HSE06 predicts that the (100) surface of K5H4F (Immm) (5.9 Å film) has a valence band maximum below the vacuum level of 4.1 eV.
HSE06 predicts that P substituting for O (site 2 of 2) in MgCa2O3 (No. 71) (1/15 substitution) has a computed max. energy gap near EF of 2.389 eV, a computed HOMO-LUMO gap of 1.554 eV, a cell spin magnetic moment of 1 Bohr magnetons and a maximum atom-resolved spin moment of 0.421 Bohr magnetons.
SG4 gives Se substituting for S (6-fold site) in Y3MgSr3S8 (No. 166) (1/16 substitution) a DOS near EF (about ±0.4 eV) of 0.185 states/eV per atom.
HSE06 gives a sheet of Mo2SeTe3 (P2/m) (2 layers) a valence band maximum below the vacuum level of 5.4 eV.
r²SCAN gives Cu6Y2Ca (No. 191) a DOS near EF (about ±0.4 eV) of 0.554 states/eV per atom.
r²SCAN predicts that InCo2Y (001) (No. 51) (film thickness 14.1 Å) (remark: doubtful) has a specific surface energy of 0.9 J/m2.
PBEsol predicts that InAu2Lu2 (100) (No. 127) (film thickness 7.7 Å) has a specific surface energy of 1.4 J/m2.
r²SCAN gives a neutral vacant Mg site (site 1 of 4) in Sn3Mg4Ge3O16 (No. 156) (cell size N_atoms = 26) an average outward breathing displacement of the defect's nearest neighbours of 0.165 angstrom and a maximum displacement of a host atom from its unrelaxed position of 1.067 angstrom.
r²SCAN predicts that YIrBi (P-62m) has an average volume per atom of 22 Å³/atom.
r²SCAN gives ZnZr5 (110) (No. 123) (film thickness 6.7 Å) a computed E_gap of 0.0 eV.
rev-vdW-DF2 gives Te substituting for As in Cd2Ge2P3As (No. 5) (1/4 substitution) (remark: doubtful: it includes the strain energy of another functional's geometry) a substitutional energy of 0.5 eV.
MS1 gives CrTaHfN3 (No. 12) (remark: doubtful: it includes the strain energy of another functional's geometry) a heat of formation of -1.0 eV atom⁻¹.
EAM (force field) gives Ag6Au2Al (Immm) a bulk modulus B of 115 GPa.
r²SCAN gives P substituting for O (4-fold site) in La2MoO6 (I41/acd) (1 in 24) a substitutional energy of 8.0 eV.
HSEsol gives ordered Mg0.25Hg0.75Te (11-20) (No. 160) (film thickness 6.9 Å) a computed E_gap of 1.6 eV.
r²SCAN predicts that As substituting for Si (5-fold site) in AgAu4Ba2Si3 (No. 21) (1/9 substitution) has a substitutional energy of -0.7 eV.
PET-OMAD-S (machine-learned potential) predicts that the (11-20) surface of Sc4Zn3Al (R-3m) (7.0 Å film) has a specific surface energy of 1.3 J/m2.
PBEsol predicts that Pd2NpGe2 (100) (No. 139) (film thickness 8.2 Å) (remark: doubtful) has a DOS near EF (about ±0.2 eV) of 1.881 states/eV per atom.
r²SCAN predicts that a neutral Ga antisite on the Sn site (site 2 of 2) in Sn2GaPd9 (No. 107) (cell size N_atoms = 24) has a DOS near EF (about ±0.4 eV) of 0.331 states/eV per atom.
PET-MAD-S 1.6 (machine-learned potential) predicts that Ti2Se3 (No. 148) has a C44 of 58.66 GPa and a Poisson's ratio νH in the Hill approximation of 0.210.
MS-PBEl predicts that Al3InAs2Sb2 (11-20) (No. 160) (film thickness 10.6 Å) has a computed E_gap of 0.8 eV.
SevenNet-l3i5 (machine-learned potential) gives a neutral vacant Ta site in Rh9MoTa2 (No. 123) (48-atom supercell, referenced to the pure elements) a ΔEf of 2.6 eV.
r2SCAN+rVV10 gives a neutral S antisite on the Cl site in chromium thiochloride (No. 59) (cell size N_atoms = 24) (remark: doubtful) a computed max. energy gap near EF of 0.740 eV and a computed HOMO-LUMO gap of 0.740 eV.
r2SCAN+D3(BJ) predicts that a sheet of HfTeHI (R3m) (3 layers) (remark: doubtful) has an electron affinity of 2.4 eV.